{"formula": "methylated a-SiO2 slab modeling SiOCH, bearing 2.8 Si-CH3 groups and 1.4 OH groups per nm²", "case": "reaction O-H* + Ru(tmm)(CO)3 → O-Ru(CO)3(tmm·H)* (Ru(tmm)(CO)3 = tricarbonyl(trimethylenemethane)ruthenium) at a full inhibitor layer of bis(dimethylamino)dimethylsilane (bound by SiMe2(NMe2)2 + H* → SiC4H12N* + C2H7N; 0.7 per nm²), supercell area 1.45 nm², p_gas = 10 Pa", "xc": "transition-state theory on optB88-vdW//r2SCAN+rVV10", "remark": "not checked against measurements; one patch of a glass that a learned potential made; the slab may have a lower form; with estimated vibrations", "lg(k/s⁻¹) for the reaction starting from the adsorbed state, 250 °C": -3.9}